{"formula": "amorphous SiO2 with 4.1 OH per nm²", "case": "reaction O-H* + O-BH2* → (O)2BH* + H2 (later ligand exchange; following O-H* + BH3 → O-BH2* + H2; the grafted B is bonded to one O and one OH of the surface), 1.45 nm² cell", "xc": "HSE06-D3(BJ)//r²SCAN+rVV10 with a CCSD(T) cluster correction", "remark": "r2SCAN+rVV10 missed its lab check on barriers; one patch of a glass that a learned potential made", "barrier height ΔE‡ [eV]": 1.23, "activation barrier for the reverse reaction, starting from the adsorbed products [eV]": 2.22}